Simulation summary

Task: estimate the LDA + Kubo-Greenwood on PBEsol geometries result for randomly placed O atoms on N sites in TiN (titanium mononitride) (space group Fm3̄m) (c = 12.0/100 per lattice site, or 24% relative to N sites only, static ions, directional average) (remark: not checked against measurements).
Answer: residual (zero-temperature) resistivity 34.8 μΩ-cm and residual electrical resistivity normalized by defect concentration 2.9 μΩ cm per % of sites

Q: What does r2SCAN + Kubo-Greenwood on PBEsol geometries give for randomly placed Al vacancies in Al3Nb (space group I4/mmm) (D022 structure, 3.1 per 100 lattice sites, or 4% of the Al sites, atoms at rest, averaged over directions) (remark: not checked against measurements; unreliable and perhaps mostly an artifact, as the method gives even the perfect crystal a sizable resistivity; the host has few or slow carriers, so it may be off severalfold)?
A: The residual (zero-temperature) resistivity is 162 μΩ-cm and the residual electrical resistivity normalized by defect concentration is 52 μΩ cm per % of sites.

Task: estimate the LDA + Kubo-Greenwood on PBEsol geometries result for randomly placed Ni atoms on Si sites in Ni2Si (space group Pnma) (12.0 per 100 lattice sites, or 36% of the Si sites, atoms at rest, averaged over directions) (remark: not checked against measurements; a cell changed shape, which a film might not allow).
Answer: residual (zero-temperature) resistivity 60.2 μΩ-cm and residual electrical resistivity normalized by defect concentration 5.0 μΩ cm per % of sites

Q: What does LDA + Kubo-Greenwood on PBEsol geometries give for randomly placed Mo vacancies in Al₅Mo (space group R3̄c) (c = 6.2/100 per lattice site, or 38% relative to Mo sites only, static ions, directional average) (remark: not checked against measurements)?
A: The residual (zero-temperature) resistivity is 142 μΩ-cm and the residual electrical resistivity normalized by defect concentration is 23 μΩ cm per % of sites.

Q: What does LDA + Kubo-Greenwood on PBEsol geometries give for randomly placed Cl atoms on C sites in WC (tungsten carbide) (space group P6̄m2) (c = 5.9/100 per lattice site, or 12% relative to C sites only, static ions, directional average) (remark: not checked against measurements; over 15% unsure, as the sampled cells differ)?
A: The residual (zero-temperature) resistivity is 94.5 μΩ-cm and the residual electrical resistivity normalized by defect concentration is 16 μΩ cm per % of sites.

Task: estimate the LDA + Kubo-Greenwood on PBEsol geometries result for randomly placed interstitial N atoms in W (tungsten) (space group Im3̄m) (defect-to-lattice-site ratio 3.0:100, frozen ions, orientationally averaged) (remark: not checked against measurements; spin-orbit coupling, which is left out, would probably raise it).
Answer: residual (zero-temperature) resistivity 21.2 μΩ-cm and residual electrical resistivity normalized by defect concentration 7.1 μΩ cm per % of sites

Q: What does LDA + Kubo-Greenwood on PBEsol geometries give for randomly placed Si atoms on Mo sites in Mo₃Si (trimolybdenum silicide) (space group Pm3̄n) (c = 12.0/100 per lattice site, or 16% relative to Mo sites only, static ions, directional average) (remark: not checked against measurements)?
A: The residual (zero-temperature) resistivity is 117 μΩ-cm and the residual electrical resistivity normalized by defect concentration is 9.8 μΩ cm per % of sites.

Q: What does LDA + Kubo-Greenwood on PBEsol geometries give for randomly placed Si atoms on Ti sites in TiSi₂ (titanium disilicide) (space group Fddd) (c = 11.9/100 per lattice site, or 36% relative to Ti sites only, static ions, directional average) (remark: not checked against measurements; the lattice partly rebuilt itself on relaxing; a cell changed shape, which a film might not allow; not fully relaxed)?
A: The residual (zero-temperature) resistivity is 123 μΩ-cm and the residual electrical resistivity normalized by defect concentration is 10 μΩ cm per % of sites.

Task: estimate the LDA + Kubo-Greenwood on PBEsol geometries result for randomly placed Al atoms on Hf sites in Al₃Hf (space group I4/mmm) (D0_22 phase, defects on 25% of Hf sites, or 6.2 per 100 total sites, no lattice vibrations, isotropic average) (remark: not checked against measurements).
Answer: residual (zero-temperature) resistivity 99.6 μΩ-cm and residual electrical resistivity normalized by defect concentration 16 μΩ cm per % of sites

Task: estimate the PBEsol + Kubo-Greenwood result for randomly placed interstitial O atoms in Pd₂Si (palladium silicide) (space group P6̄2m) (defect-to-lattice-site ratio 12.2:100, frozen ions, orientationally averaged) (remark: not checked against measurements; from only two cells; part may come from the host's own distortion; the lattice partly rebuilt itself on relaxing; a cell changed shape, which a film might not allow).
Answer: residual (zero-temperature) resistivity 194 μΩ-cm and residual electrical resistivity normalized by defect concentration 16 μΩ cm per % of sites

Q: What does LDA + Kubo-Greenwood on PBEsol geometries give for antisite disorder in TaSi₂ (tantalum disilicide) (space group P6₂22) (S_LRO = 0.50, versus 1 for the ordered crystal and 0 for random site occupancy, static ions, orientational average) (remark: not checked against measurements; the lattice partly rebuilt itself on relaxing; a cell changed shape, which a film might not allow)?
A: The residual (zero-temperature) resistivity is 164 μΩ-cm.

Q: What does PBEsol + Kubo-Greenwood give for randomly placed interstitial O atoms in MoSi₂ (molybdenum disilicide) (space group I4/mmm) (defect-to-lattice-site ratio 3.2:100, frozen ions, orientationally averaged) (remark: not checked against measurements; over 15% unsure, as the sampled cells differ; the extrapolation to zero broadening is over 20% unsure; the cells have too few levels near the Fermi level for a sure extrapolation; the host has few or slow carriers, so it may be off severalfold)?
A: The residual (zero-temperature) resistivity is 169 μΩ-cm and the residual electrical resistivity normalized by defect concentration is 53 μΩ cm per % of sites.